We ran r2SCAN+U on LiV4O4F (space group P2_1/m, No. 11) and found that its density is 4.99 g/cm³ and its energy above competing phases is 29 meV/atom.